DFT results

PtTiSiGe (space group Pmn21, No. 31) by PET-OMAD-S (machine-learned potential) => arithmetic mean of the Voigt and Reuss shear moduli 53.06 GPa, VRH Young's modulus 141.8 GPa, Poisson's ratio (Hill) 0.336, polycrystalline P-wave velocity 4.864 km/s, speed of sound (shear waves, polycrystal) 2.418 km/s, Debye temperature (elastic) 322.5 K
GeSb2Se4 (space group R-3m, No. 166) by DFT-PBE => lattice constant a 4.011 Å, c-axis lattice parameter 37.60 Å, density ρ 6.011 g/cm3, mean nearest-neighbour distance 2.799 Å, shortest interatomic distance 2.760 Å